Calculated properties

Task: estimate the optB88-vdW//rev-vdW-DF2 result for BNB_ads on molybdenum (321) (remark: the same calculation in rev-vdW-DF2 missed its lab check).
Answer: formation energy w.r.t. BH3(g) + NH3(g) + H2(g) -3.26 eV

Task: estimate the rev-vdW-DF2 result for Al(CH3CH(CH2)CH3)Cl2 adsorbed at the Al/Co-terminated (110) face of CoAl (remark: this method missed its lab check; some starts fell apart, so it may be short-lived).
Answer: E_ads (negative if bound) -2.01 eV and E_form using solid Al and CH4, HCl and H2 gases as references -1.63 eV